Computed values

According to r2SCAN meta-GGA, an O atom (bonded to 2 In and 1 Ga; 2.70 Å from the defect) at interstitial H (charge -1; as H on metal; nearest metals In at 1.8 Å, In at 2.0 Å, In at 3.0 Å, Ga at 3.0 Å and Zn at 3.2 Å) in a-In–Ga–Zn–O with cation ratio In:Ga:Zn = 2:1:2 (remark: such values missed their lab check; a learned potential made the glass; usually not the lowest form at this charge) has a ¹⁷O C_Q of 5.11 MHz and an electric field gradient asymmetry parameter of 0.27.